Ta₂AlC (0001) (P6₃/mmc)/AgAlSe₂ (103) (I4̄2d) interface; r2SCAN+rVV10 with HSE06 band edges (remark: this method failed a lab check: a barrier's change between two metals on one substrate); electron barrier 1.11 eV; hole barrier 1.20 eV
Te (101̄0) (P3₁21) with a Mo₂C (101) (Pbcn) overlayer; r2SCAN+rVV10 (remark: this method failed a lab check: work of separation); work of separation 2.88 J/m²
BaTi2Nb2O6 in P4/mmm; DFT (r2SCAN); volume 12.6 Å³ per atom
KN₃ (001) (I4/mcm) with a Zr (101̄1) (P6₃/mmc) overlayer; r2SCAN+rVV10; shortest distance across 2.01 Å; interface dipole 0.293 eV
interface between Pt (001) and PbF₂ (111); r2SCAN+rVV10 with HSE06 band edges; electron barrier 3.17 eV
WSi₂ (001) (I4/mmm)/Sr₃BiN (100) (Pm3̄m) interface; r2SCAN+rVV10 with HSE06 band edges (remark: this method failed a lab check: a barrier's change between two metals on one substrate); electron barrier 0.670 eV
R-3c Ni3C(10-14) on Cmcm Pd3S(001); r2SCAN+rVV10; work of separation 3.53 J/m²; shortest distance across 2.02 Å; contact potential 0.0228 eV
Ba3Y4O9 in R32; DFT (r2SCAN); strain at the best match to Si(111) that keeps its symmetry 9.4 %; strain at the best simple match to Si(111) that keeps its symmetry 9.4 %; strain at the best simple match to Si(111) 9.4 %
Pm-3m HfIr3(100) on Pnma NiGe(001); r2SCAN+rVV10; work of separation 4.03 J/m²; shortest distance across 2.37 Å; contact potential 0.573 eV
SrCaSn (100) (Pnma) with an InSe (0001) (R3m) overlayer; r2SCAN+rVV10 with HSE06 band edges; valence offset (film less substrate) -1.40 eV; conduction offset (film less substrate) -0.897 eV
Pnma SrRuO3(010) on Fd-3m HfW2(100); r2SCAN+rVV10; work of separation 6.42 J/m²; shortest distance across 1.99 Å; contact potential 0.755 eV
Ca (111) (Fm3̄m)/InVO₄ (112) (Cmcm) interface, fit 3; r2SCAN+rVV10 with HSE06 band edges (remark: this method failed a lab check: a barrier's change between two metals on one substrate); electron barrier 0.426 eV; hole barrier 4.22 eV
LiCl (100) (Fm3̄m) with a PrN (100) (Fm3̄m) overlayer; r2SCAN+rVV10; work of separation 0.817 J/m²; shortest distance across 2.57 Å; interface dipole -1.29 eV
tetragonal TaBa₂O₄ in I4/mmm, #139; DFT (r2SCAN); mass that the first step takes up as Cu 35.3 %
film of Sb on SiGe (110); r2SCAN with HSE06 band edges; electron barrier 0.630 eV; hole barrier 0.404 eV
Si₃N₄ (101̄0) (P31c) with a Pt₅Se₄ (001) (P2₁/c) overlayer; r2SCAN+rVV10; shortest distance across 1.99 Å; interface dipole -0.198 eV